Calculated properties

With r²SCAN, we obtain for B8BaIrLa3Ru7 (space group P-1, triclinic) an E_surf for the lowest-energy termination of the most easily formed face of 0.82 J m⁻² and an electron work function for the energetically most favorable surface orientation and termination of 1.96 eV.
Calculations on CsSc4Se6 (space group P2/m, monoclinic) with r²SCAN yield an E_surf for the lowest-energy termination of the most easily formed face of 0.18 J m⁻² and an electron work function for the energetically most favorable surface orientation and termination of 0.89 eV.